Calculated properties

crystal & symmetry & system & method & HSE06 hole effective mass along the lightest direction [m0] & largest principal hole effective mass (HSE06) [m0] & assured valence-band density of states effective mass at the HSE06 level [m0] & p-type Fermi surface complexity factor calculated with the HSE06 hybrid functional & assured HSE06 complexity factor for holes & minimum vertical separation between the two highest valence bands near the VBM (HSE06) [eV] \\
\hline
ordered CdTe0.5Se0.25S0.25 & I-4 & carriers: holes & HSE06 & 0.48 & 0.80 & 0.58 & 0.8 & 0.8 & 0.03 \\